Compound	Space group	Case	Theory	Remark	Result
sinoite (Si2N2O)	-	oxygen–silicon divacancy (VO–VSi), lowest-energy structure taken separately for each charge	DD-r2SCAN	the spin is unsure; not checked against measurements	(0/-1) charge transition level above the VBM 3.29 eV; ∂(ε(0/-1) − E_VBM)/∂P 23 meV/GPa; pressure coefficient of E_C − ε(0/-1) 41 meV/GPa
interstitial H near the interface of nitrided SiO2 on Si0.75Ge0.25(110) strained to Si	-	5.1 Å into the amorphous SiO2 from interface 2, bonded to 1 O at charge +1, bonded to 1 Si at charge -1, Fermi level at the VBM of Si0.75Ge0.25, against H2 molecules	HISS	one site in one model; not checked against measurements	formation energy for a defect charge of 0 2.29 eV
c-BN	-	O-for-N substitution neighboring H in an interstitial position (O_{N}–H_{i}), charge 0, C3v symmetry, local vibrational mode: the 2nd highest of 2, a bend or wag of H across its bond to B, 2-fold degenerate	HSE06 at r2SCAN's lattice	-	mode frequency (harmonic) 1928 1/cm
pristine Ru(0001) slab	-	band of the skeletal bend at CH bonded to two C and Ru (mixed with the bend of CH bonded to two C and Ru; the 2nd highest in wavenumber of 4 such; one mode per cell) at the reacting site after the step RuCp2 → C10H9Ru* + H* (RuCp2 dissociates at a C-H bond of a ring), cell area 1.0 nm²	DFT (PBEsol)	not checked against measurements; the product may have lower forms	out-of-plane IR intensity per cell 0.0 km/mol
β-Ga2O3	C2/m	Ca-for-Ga substitution neighboring the Ga self-interstitial (Ca_{Ga}–Ga_{i}), charge +1, spin 1/2, on the Ga site with 6 O at a mean 2.00 Å, about C1 symmetry, nucleus: Ga with 4 O at 1.86 to 1.93 Å and 1 Ga at 2.47 Å, part of the defect, 2.47 Å from the atom with the most spin	HSE06 hybrid DFT	this charge is never the stable one; the isotropic part lacks core polarization	smallest-magnitude principal value of the ⁶⁹Ga hyperfine tensor 983 MHz; middle principal value of A(⁶⁹Ga) by magnitude 990 MHz; largest-magnitude principal value of the ⁶⁹Ga hyperfine tensor 1136 MHz
Pt(CH3)2(CO) adsorbed on Pt(111)	-	-	rev-vdW-DF2	this method missed its lab check	formation energy relative to Pt(s), CH4(g), H2O(g) and H2(g) 2.41 eV
amorphous oxide with a metal composition of In:Ga:Zn = 3:1:1	-	O atom (bonded to 3 In at 2.05 to 2.22 Å), defect-free, melt-quenched sample 7	r2SCAN with semicore states	such values missed their lab check; a learned potential made the glass	NQCC C_Q for ¹⁷O 6.08 MHz
gas-phase protolysis MoCp2Cl2 + CH3OH → Mo(CH3O)CpCl2 + CpH	-	-	PW6B95-D3(BJ)//ωB97X-D3(BJ)	the same calculation in ωB97M-V missed its lab check on activation energies; spin-contaminated	H(TS) − H(separated reactants) at 298 K on the singlet (S = 0) surface 129.9 kJ mol⁻¹
monoclinic ZrO2	P21/c	Sr on Zr's site next to Ta on Zr's site, charge 0, spin 1/2, about C1 symmetry, nucleus: Zr with 7 O at 1.98 to 2.47 Å, 2.1 Å from the atom with the most spin	PBEsol on HSE06 geometries	this charge is never the stable one; the isotropic part is numerically unsure by about 3 MHz; the isotropic part lacks core polarization	isotropic ⁹¹Zr HFCC 10.0 MHz
CoAl	Pm-3m	P in an interstitial position (P_{i}), 1 bar P2 atmosphere, in the absence of compound formation	RPBE on rescaled r2SCAN geometries	not checked against measurements; run without spin, though r2SCAN would give the crystal moments; the small cell strains the interstitial, raising its energy	common logarithm of the equilibrium P-to-host atom ratio in solid solution at 100 °C -66.3; common logarithm of the equilibrium P-to-host atom ratio in solid solution at 400 °C -38.6; common logarithm of the equilibrium P-to-host atom ratio in solid solution at 800 °C -25.7
glassy Nb2O5	-	one H2O molecule, lowest-energy site in one cell, centered 2.4 Å from the nearest atom of the pristine glass, shortest contact H–O 1.64 Å	r2SCAN+rVV10	not checked against measurements; a learned potential made the glass; for the intact gas, which may also react with the glass	gas insertion energy E_ins (w.r.t. the free gas, negative for binding) -1.47 eV; ΔZPE of dissolution 0.11 eV
gaseous AlMe2(acac)	-	name: (acetylacetonato)dimethylaluminium	binary-encounter-Bethe (BEB) theory on Hartree-Fock orbitals with an ωB97M-V threshold	this method missed its lab check	peak value of the total electron ionisation cross-section Q_ion 22.0 Å²
rock salt Al0.67Sc0.33N with As on 2.08% of the anion sites	-	stress-free, one quasi-random Al32Sc16N47As cell	HSE06 on r2SCAN+rVV10 geometries	not checked against measurements	VBO vs. wurtzite phase, anion-site alignment 0.68 eV; E_CBM − E_CBM(wurtzite), aligned at the anions -0.71 eV
Ge(111), with one Br on each top Ge atom	-	etch step (*Ge)3GeBr + H(g) → (*Ge)2GeHBr + *Ge• (H• breaking the Ge-Ge back bond), 1.25 nm² cell	transition-state theory on HSE06-D3(BJ)//r2SCAN+rVV10	this method missed its lab check on barriers; a lower path may exist; for an etchant aimed at that atom, though a free one may go elsewhere; semilocal DFT tends to lower or remove radicals' barriers; the saddle may be that of another motion	log10 of the elementary-step rate per free surface site in s⁻¹ from the gas at p = 1 Torr and T = 25 °C 0.5; log10 of the elementary-step rate per free surface site in s⁻¹ from the gas at p = 1 Torr and T = 250 °C 2.6; log10 of the elementary-step rate per free surface site in s⁻¹ from the gas at p = 1 Torr and T = 600 °C 3.7
splitting of an acac ligand from adsorbed Mo(acac)3, giving adsorbed Mo(acac)2 and co-adsorbed acac, on the molybdenum (110) surface precovered with 3.4 C2H5 per square nanometre	-	1.75 nm² cell, acac: acetylacetonate	r2SCAN+rVV10//rev-vdW-DF2	the same calculation in rev-vdW-DF2 missed its lab check on clean surfaces' barriers	energy barrier for the surface reaction from the adsorbed initial state 0.30 eV; E_TS relative to the gas-phase reactant -3.75 eV
Si	-	substitutional Ga neighboring Ni in an interstitial position (Ga_{Si}–Ni_{i}), N↑ − N↓ equivalent to 1 μB at q = 0 and 0 μB at q = -1	HISS	such values missed their lab check	FWHM at 0 K of the luminescence from electron capture by a centre of charge 0 0.12 eV; emission FWHM at 0 K for hole capture in charge state -1 0.12 eV